{"formula": "Sc3Pt4In", "sg": "Pmma", "xc": "r²SCAN", "density of states at the Fermi level [per eV per atom]": 0.45}
{"formula": "tetragonal NbRuRhSn", "sg": "I-4m2", "xc": "r²SCAN", "density of states at the Fermi level [per eV per atom]": 0.36}